Computed values

HfZr3CN3 in #156 was studied in WC, where its DOS within ~0.2 eV of E_F equals 0.272 states/eV per atom.
Within GGA-PBEsol, Ir2AgAuSn8 in #139 (+2.25% shear strain between [001] and [100]) is found to have a DOS within ~0.4 eV of E_F of 0.431 states/eV per atom, a total energy per atom referenced to zero strain of 0.786 meV/atom and a shear stress τ of 0.503 GPa.
Within r²SCAN+D4, HgZn3S3Te in #156 is found to have an E_f of -0.67 eV per atom.
Sc3Au2Sn3 in #189 (on the lattice of Sc3Ir2Sn3) was studied in HSE, where its DOS within ~0.2 eV of E_F equals 0.441 states/eV per atom.
Within HSE, cubic perovskite SrSiO3 (+3% uniaxial strain along [110], other dimensions held) is found to have a calculated energy band gap of 4.12 eV.
Within PET-OMat-S (machine-learned potential), InAl2PAs2 in #119 is found to have a B_0 of 64 GPa.
Within HISS, Cd2Be2STe3 in P3m1 is found to have a calculated energy band gap of 1.53 eV.
MgAlB4 in #191 was studied in r²SCAN, where its E_f equals -0.18 eV per atom.
Within r²SCAN, Na2AcYS4 in #10 (at 6 GPa) is found to have a softest optical mode frequency at q = 0 (negative if unstable) of 60.79 cm⁻¹.
Y2AgAl7 in #115 was studied in OFR2, where its DOS within ~0.2 eV of E_F equals 0.364 states/eV per atom.
γ′-GaSe (-4.5% biaxial strain in the (0001) plane) was studied in PET-OMat-S+D3(BJ) (machine-learned potential), where its total energy per atom referenced to zero strain equals 39.01 meV/atom and its ⟨σ_∥⟩ (tension positive) equals -6.118 GPa.
CaPdRuSiGe in C2221 was studied in HSE, where its E_f equals -0.80 eV per atom.
TlSbF6 in #166 (+3% shear strain between [1-100] and [11-20]) was studied in DD-RSH-CAM, where its calculated E_g^dir equals 8.140 eV.
V2MoPd in P4/nmm was studied in GGA-PBEsol, where its E_f equals -0.17 eV per atom.
Al2GaN2As in #156 was studied in MS-B86bl, where its E_f equals -0.54 eV per atom.
Within LDA, Y3AuZn2 in #164 is found to have an E_f of -0.54 eV per atom.
BeCu2Cl4 in #121 was studied in r²SCAN, where its mean atomic volume equals 20.1 Å³/atom.
BaMgZn2Al2 in #164 was studied in GGA-PBEsol, where its basal-plane resistivity scaling figure of merit (ρ_0λ) equals 16.20 10⁻¹⁶ Ω m², its out-of-plane (c-axis) ρλ product equals 19.72 10⁻¹⁶ Ω m², its Poisson's ratio (Voigt–Reuss–Hill average) equals 0.248, its longitudinal wave speed c_L in a polycrystal equals 4.569 km/s, its aggregate shear-wave velocity V_S equals 2.644 km/s and its θ_D^el equals 310.7 K.
Ti2IrAg in #123 (on the lattice of Sc2IrAg) was studied in r²SCAN, where its DOS within ~0.2 eV of E_F equals 0.982 states/eV per atom and its average v_F equals 2.430 10⁵ m/s.
Within RS-DDH, NaInF2Cl2 in #123 is found to have a calculated E_g^dir of 6.701 eV and a median optical transition energy of 13.22 eV.
Within PET-MAD-S 1.6 (machine-learned potential), SrCaMgPBi in #36 is found to have an E_f of -1.09 eV per atom.
BiSb3STe5 in #6 (+2.4% uniaxial strain along [001], other dimensions held) was studied in SevenNet-0+D3(BJ) (machine-learned potential), where its softest optical mode frequency at q = 0 (negative if unstable) equals 27.00 cm⁻¹.
Within r²SCAN, Y2PtTe in R3m is found to have a crystallographic density D_x of 7.586 g/cm3, a mean distance to the closest neighbouring atom of 2.932 Å, a cell parameter a of 4.191 Å, a lattice parameter c of 21.61 Å and an average Pt-site bond length (6 nearest neighbors) of 2.842 Å.
Within r²SCAN, InBP2 in #26 is found to have an E_f of -0.12 eV per atom.